An O atom (bonded to 2 Ga and 1 Zn; 2.58 Å from the defect) at an O vacancy holding one H (charge +1; as H on metal; the missing O was bonded to 3 Ga; nearest metals Ga at 1.8 Å, Ga at 2.2 Å, Ga at 2.4 Å, Ga at 3.3 Å and Ga at 3.5 Å) in non-crystalline Ga-Zn oxide of metal composition Ga:Zn = 5:1 was studied in LAK on r²SCAN geometries (remark: such values missed their lab check; a learned potential made the glass), where its NQCC C_Q for ¹⁷O equals 4.00 MHz.